First-principles data

| formula | space group | system | method | defect formation energy [eV] |
|---|---|---|---|---|
| Ca2La2Ru | P4/mmm | neutral Ca vacancy (12-fold site), 30-atom cell, from the pure elements | PET-MAD-S 1.6 (machine-learned potential) | 0.9 |